YbPtBi (F-43m) was studied in HSEsol, where its density of states within about 0.4 eV of the Fermi level equals 1.190 states/eV per atom.